When the aqueous cleavage of the Si-Si bond of Si(OSiH3)3-SiH3 (a cluster model of silicon under its native oxide) by HF (3 further explicit waters, etchant at 1 mol/L, associative path) is calculated with ωB97M-V/SMD//B3LYP-D4 (remark: this method missed its lab check), the Gibbs energy of the product complex relative to the separated reactants (25 °C) is -97.0 kJ/mol.
We ran PBE0-D3(BJ)/SMD//B3LYP-D4 on the reaction of the HF2⁻ anion with SiH(GeH3)F–GeH3 (model compound for SiGe) that cleaves the Si–Ge linkage in water (with 3 extra explicit water molecules and 1 M etchant, via an associative route) (remark: this method missed its lab check) and found that its Gibbs energy of the product complex relative to the separated reactants (25 °C) is -68.4 kJ/mol.
When the cleavage of the W–O bond by aqueous F⁻ in the WO2(OH)-OWO2OH cluster model of WO3 (explicit solvation by 3 further H2O, 1 mol dm⁻³ etchant, mechanism in which the metal first coordinates the new ligand) is calculated with PBE0-D3(BJ)/SMD//B3LYP-D4 (remark: this method missed its lab check; includes the metal's uptake of water; the metal may hold too few waters; forms with a further bridge, which can be much lower, were left out), the Gibbs energy of the product complex relative to the separated reactants (25 °C) is -42.8 kJ/mol.
We ran PBE0-D3(BJ)/SMD//B3LYP-D4 on the wet-etch reaction in which aqueous NH2O⁻ breaks the Si-Si bond of silicon modeled as a Si(OH)3-SiH3 cluster (with 3 extra explicit water molecules and 1 M etchant, via an associative route) (remark: this method missed its lab check) and found that its Gibbs energy of the product complex relative to the separated reactants (25 °C) is -98.3 kJ/mol.
When the aqueous reaction of HF2⁻ and NH4⁺ with Si(NH2)2(OH)-NHSiH3 (a model cluster for Si3N4) that breaks the Si–N bond (microsolvated by 3 additional H2O, c(preassociated etchant) = 1 mol/L, associative path) is calculated with PBE0-D3(BJ)/SMD//B3LYP-D4 (remark: this method missed its lab check), the Gibbs energy of the product complex relative to the separated reactants (25 °C) is -50.8 kJ/mol.
When acid attack by aqueous H3O⁺ on the silicon nitride model cluster SiF3-NH2 with hydrolysis of its Si–N bond (with 3 extra explicit water molecules and 1 M etchant, via an associative route) is calculated with DLPNO-CCSD(T)/CBS//B3LYP-D4 plus ωB97M-V/SMD solvation (remark: this method missed its lab check; probably too high, as the hydronium must stay beside the bond), the Gibbs energy of the product complex relative to the separated reactants (25 °C) is -51.0 kJ/mol.
When the aqueous cleavage of the Si-O bond of Si(OSiH3)(OH)F-OSiH3 (a cluster model of SiO2) by water (3 further explicit waters, in pure water, associative path) is calculated with PBE0-D3(BJ)/SMD//B3LYP-D4 (remark: this method missed its lab check), the Gibbs energy of the product complex relative to the separated reactants (25 °C) is 15.0 kJ/mol.
When attack by H2O2, with retention of its O–O bond, that ruptures the In–O bond of an In(OH)2(H2O)-OIn(OH)2(H2O) cluster representing In2O3 in aqueous medium (explicit solvation by 3 further H2O, 1 mol dm⁻³ etchant, mechanism in which the metal first coordinates the new ligand) is calculated with r2SCAN-D4/SMD//B3LYP-D4 (remark: this method missed its lab check; includes the metal's uptake of water; the metal may hold too few waters; forms with a further bridge, which can be much lower, were left out), the Gibbs energy of the product complex relative to the separated reactants (25 °C) is -24.3 kJ/mol.
When Si–N bond cleavage by HF together with H3O⁺ in the silicon nitride cluster model Si(NHSiH3)2(OH)-NHSiH3 in aqueous solution (microsolvated by 3 additional H2O, c(preassociated etchant) = 1 mol/L, associative path) is calculated with ωB97M-V/C-PCM//B3LYP-D4 (remark: this method missed its lab check), the Gibbs energy of the product complex relative to the separated reactants (25 °C) is -68.9 kJ/mol.
When the breaking of the Si-N bond by OH⁻(aq) in SiN_x modeled as the cluster Si(NH2)F2-NH2 (with 3 extra explicit water molecules and 1 M etchant, via an associative route) is calculated with r2SCAN-D4/SMD//B3LYP-D4 (remark: this method missed its lab check), the Gibbs energy of the product complex relative to the separated reactants (25 °C) is -80.7 kJ/mol.
We ran DLPNO-CCSD(T)/CBS//B3LYP-D4 plus ωB97M-V/SMD solvation on HF attack on a B(OH)2-NHSiH3 cluster representing SiBN with B–N bond rupture in aqueous medium (with 3 extra explicit water molecules and 1 M etchant, via an associative route) (remark: this method missed its lab check) and found that its Gibbs energy of the product complex relative to the separated reactants (25 °C) is 0.8 kJ/mol.
When the aqueous cleavage of the Si-N bond of SiCl(OH)2-NHSiH3 (a cluster model of nitride with leftover Cl) by water (extra explicit H2O: 3, medium: pure water, mechanism: associative) is calculated with r2SCAN-D4/SMD//B3LYP-D4 (remark: this method missed its lab check), the Gibbs energy of the product complex relative to the separated reactants (25 °C) is -28.1 kJ/mol.